When Ni9CrSb2 (P4/mmm, #123) is calculated with r²SCAN, the calculated E_gap is 0.00 eV.
When 2H-TaS2 is calculated with r²SCAN+rVV10, the ⟨V_Bader⟩(Ta) is 12.6 Å^3 and the ⟨V_Bader⟩(S) is 22.9 Å^3.
When In2Co (P4/mmm, #123) is calculated with r²SCAN, the saturation magnetisation μ_0M_s is 0.025 T and the spin polarization P at the Fermi energy is -13 %.
When OsCsH2Br8 (P-1, #2) is calculated with r²SCAN+rVV10, the elastic tensor component C24 is -1.4 GPa, the elastic tensor component C25 is 1.1 GPa, the elastic tensor component C26 is 0.7 GPa, the elastic tensor component C34 is 2.6 GPa, the elastic tensor component C35 is 0.9 GPa and the elastic tensor component C36 is 0.5 GPa.
We ran HSE on KTlGeF6 (P312) and found that its calculated E_gap is 6.32 eV.
We ran r²SCAN on PdLa2N (Cmcm, #63) and found that its spectral extent of optical hyperbolicity is 0.00 eV and its interband ε2 averaged over 800–2500 nm is 18.
When the 119Sn Mössbauer spectrum of Sn3Ir2Zr3 (P-62m, #189) is calculated with r²SCAN, the Sn isomer shift relative to CaSnO3 or SnO2 is 1.83 mm/s, the Sn quadrupole splitting is 0.83 mm/s, the tin electric field gradient (Vzz) is -10.0 ×10²¹ V/m² and the electric field gradient asymmetry η at the tin nucleus is 0.17.
We ran r²SCAN on NbCuO3 (P-1, #2) and found that its energy above hull (E_hull) is 82 meV per atom, its atomization energy per atom is 5.86 eV/atom and its density ρ is 5.45 g cm⁻³.
When CoLiRbO3 (Cmcm, #63) is calculated with HSE, the calculated direct gap Eg^dir is 1.89 eV.
We ran r²SCAN on SrGe (Cmcm) and found that its interband ε2 averaged over 800–2500 nm is 6.7.
When CrAcBaO4 (I4mm, #107) is calculated with r²SCAN+U, the electron effective mass for density of states calculations is 0.56 m0, the Nc at room temperature is 1.1e+19 cm⁻³, the ΔE to next CB (same spin) is 0.19 eV, the hole effective mass is 5.4 m0, the density of states effective mass of holes is 9.7 m0 and the effective valence band density of states (300 K) is 7.6e+20 cm⁻³.
We ran r²SCAN on Ta5ZrC5 (C2/m, #12) and found that its unscreened free-carrier plasma energy ħω_p is 3.91 eV, its unscreened plasma energy (minimum over polarisation directions) is 3.48 eV, its lowest volume plasmon energy Ep is 23.07 eV, its solar absorptance at zero transmittance is 45 %, its luminous transmittance T_lum for a 10 nm thin film is 24 % and its spectral extent of optical hyperbolicity is 0.00 eV.
When AlCu4Pd5 (P4/mmm, #123) is calculated with r²SCAN, the electronic DOS at the Fermi energy is 0.25 per eV per atom.
When AlTl2CsF6 (R-3m, #166) is calculated with r²SCAN, the cesium electric field gradient (Vzz) is -14.9 ×10²¹ V/m², the electric field gradient asymmetry η at the cesium nucleus is 0.00, the Cs quadrupolar coupling magnitude is 1.23 MHz, the Cs NQR frequency ν_NQR (highest line) is 0.264 MHz, the thallium electric field gradient (Vzz) is 0.29 ×10²¹ V/m² and the electric field gradient asymmetry η at the thallium nucleus is 0.00.
We ran r²SCAN on Ga2Pt4HfY (P-6m2, #187) and found that its yttrium electric field gradient (Vzz) is -5.34 ×10²¹ V/m², its electric field gradient asymmetry η at the yttrium nucleus is 0.00, its hafnium electric field gradient (Vzz) is -11.7 ×10²¹ V/m², its electric field gradient asymmetry η at the hafnium nucleus is 0.00, its Hf quadrupolar coupling magnitude is 951 MHz and its Hf NQR frequency ν_NQR (highest line) is 204 MHz.
We ran r²SCAN on Sc2La2O (P4/mmm, #123) and found that its volume-normalised absorption cross-section of a small spherical particle in water over 400–700 nm is 21 μm²/μm³ and its volume-normalised absorption cross-section of a small spherical particle in water over 700–1350 nm is 5.5 μm²/μm³.
When CaPdPt2O6 (Cmmm) is calculated with r²SCAN shifted to the HSE06 gap, the calculated absorption edge offset above Eg is 0.38 eV, the absorption threshold for vertical transitions at α = 10 μm⁻¹ is 2.92 eV, the α at 589 nm (direct transitions only) is 0.41 per μm and the ideal solar conversion efficiency of a 0.5 micron thick PV cell without phonon-assisted absorption is 15.6 %.
We ran HSE on Ge5Te4S (Imm2) and found that its calculated E_gap is 0.55 eV.
When Au4Sr3Ba3 (Amm2, #38) is calculated with r²SCAN, the average volume per atom is 35.0 Å³/atom.
When IrDySi (Pnma, #62) is calculated with r²SCAN, the reflectivity at 450 nm is 41 %, the reflectivity at 550 nm is 41 %, the reflectivity at 633 nm is 41 % and the reflectivity at 650 nm is 42 %.
When GaSc (Pm-3m, #221) is calculated with r²SCAN, the interband ε2 at 0.5 eV is 12, the interband ε2 at 0.75 eV is 16, the interband ε2 at 1 eV is 23, the interband ε2 at 1.25 eV is 45, the interband ε2 at 1.5 eV is 39 and the interband ε2 at 2 eV is 26.
When Mg3Au (P63/mmc) is calculated with r²SCAN, the spectral extent of optical hyperbolicity is 0.00 eV and the interband ε2 averaged over 800–2500 nm is 22.
When Sn2CrKCl8 (P-1, #2) is calculated with r²SCAN+U+rVV10, the energy above hull (E_hull) is 34 meV per atom, the density ρ is 3.21 g cm⁻³ and the formation energy with SOC is -1.400 eV/atom.
We ran r²SCAN on HfSc2CaO6 (R3, #146) and found that its energy above hull (E_hull) is 49 meV per atom, its atomization energy per atom is 7.06 eV/atom, its density ρ is 5.40 g cm⁻³ and its formation energy with SOC is -3.705 eV/atom.
When Zr5Sb (C2/m) is calculated with r²SCAN, the DOS at the Fermi level (SOC included) is 0.97 per eV per atom.
When V2NbTaO6 (R3, #146) is calculated with r²SCAN+U shifted to the HSE06 gap, the no(589 nm) is 3.37 and the c-axis refractive index at 589 nm is 3.40.
We ran r²SCAN on Zn2NiCo (P4/mmm, #123) and found that its Fermi-level DOS projected onto Co 3d orbitals (per eV per Co atom) is 0.34, its Fermi-level DOS projected onto Ni 3d orbitals (per eV per Ni atom) is 0.37 and its Fermi-level DOS projected onto Zn 3d orbitals (per eV per Zn atom) is 0.009.
We ran r²SCAN on ZrMgLa2O (P4/mmm, #123) and found that its formation enthalpy is -1.21 eV/atom.
We ran r²SCAN on KSb3O4Br2 (Amm2, #38) and found that its calculated lowest direct bandgap including spin-orbit interaction is 2.59 eV.
We ran r²SCAN on Ba4In3Ge (Pmm2) and found that its elastic tensor component C44 is 12.1 GPa, its elastic tensor component C55 is 14.4 GPa and its elastic tensor component C66 is 23.3 GPa.
We ran r²SCAN on marcasite RuP2 and found that its elastic tensor component C44 is 103 GPa, its elastic tensor component C55 is 197 GPa and its elastic tensor component C66 is 177 GPa.
We ran r²SCAN on Pt2Ir (I4/mmm, #139) and found that its Drude plasma frequency is 7.81 eV, its rms electron group velocity at EF is 4.45 ×10⁵ m/s, its resistivity–mean free path product (ρλ) is 4.03 ×10⁻¹⁶ Ω m², its minimum plasma frequency is 7.81 eV, its plasma frequency along the direction where it is highest is 7.82 eV and its resistivity–mean free path product along the best axis is 3.94 ×10⁻¹⁶ Ω m².